Computed values

compound & space group & system & theory & substitution energy [eV] \\
\hline
Sr$_5$Al$_6$ & P-6m2 & La$_{Sr}$ center (14-fold site), 1 in 20 & r2SCAN+SOC & -0.64 \\
Ge2N2O & Cm & Na substituting for Ge, 1 in 12 & PET-OMat-S (machine-learned potential) & 6.09 \\